At the r2SCAN level, a hydrogen interstitial in lanthanum platinum borocarbide (LaPt2B2C) (No. 139) shows a binding energy of one added H atom of -1.08 eV, a volume that one added H atom takes up of 2.9 Å³ and a change of the cell's net moment with one H atom added of 0.00 μB.
According to HSE06 defect and phase energies in mass action, GaSe with 10^18.5 zinc dopant atoms per cubic centimetre, synthesized at 900 °C with the anion share set to 0.7 has a log10 of the solubility per cm³ of 18.14 and a supersaturation of 0.134 eV.
At the PBEsol level, ZrAg2Cl6 (No. 162) shows a formation energy of -1.23 eV per atom.
According to PET-MAD, the Ru3ThB2(11-21) surface (No. 191) has an adsorption energy of whole N2 by a learned potential, which relaxed the structures of -1.30 eV and an energy of N2's fragments side by side by a learned potential, which relaxed the structures of -2.15 eV.
At the r2SCAN level, the TaBaO3(100) surface (No. 221) shows a surface energy of 1.31 J/m².
According to VASP (PBE, half hole), the Si–Si dimer bearing H3CO– on the left atom and –NH2 on the right has a Si 2p shift of the left atom of 0.90 eV and a Si 2p shift of the right atom of 0.64 eV.
At the DFT code (PBE) level, Co Σ5(310) with B and Ta shows a boundary energy of -0.867 J/m², a work of separation of 5.23 J/m² and a boundary expansion of 1.09 Å.
At the r2SCAN+rVV10 level, tantalum oxide dichloride (TaOCl2) (No. 12) shows a theoretical band gap of 1.13 eV.
At the HSE06 level, Na2CdBr2F2 (I4/mmm) shows a theoretical band gap of 4.37 eV.
According to band alignment in G0W0 (on r2SCAN's bands), the tetragonal bismuth oxyiodide(001) surface (No. 129) has an ionisation energy by G0W0 at the most stable face of 7.56 eV and an electron affinity by G0W0 of 4.79 eV.
At the DFT code (PBEsol) level, HfO2: monoclinic HfO2 with 1 Si and 2 H added, and 1 Hf and 1 O removed, in charge state −2, structure add84e shows an energy from the start of -2.53 eV.
According to PBEsol, Ir(substrate)/Co3/Pt1/Cu2 has a strain energy of magnet and cap of 2.35 J/m².
At the PBE level, Th2LaSbO4 (No. 123) shows a volume of 19.1 Å³ per atom.
According to r2SCAN+rVV10, Hg2Rh2Nb3 (No. 139) has a theoretical band gap of 0.00 eV.
According to r2SCAN, NaGdO2 (I41/amd) has a net magnetic moment of 0.00 μB per atom.
At the r2SCAN level, Ga4CrVHf (No. 119) shows a net magnetic moment of 0.00 μB per atom.